DFT results

Task: estimate the r2SCAN+rVV10 result for the reaction OH* + AcOH → OAc* + H2O (surface group's replacement) on OH-terminated α-cristobalite SiO2(101) with 4.9 OH nm⁻² as single silanols (computational cell spanning 1.63 nm^2).
Answer: H-O distance at the transition state (a bond that the reaction forms) 0.96 Å, Si-O distance at the transition state (a bond that the reaction forms) 1.72 Å, O-H distance at the transition state (a bond that the reaction breaks) 2.33 Å and Si-O distance at the transition state (a bond that the reaction breaks) 2.28 Å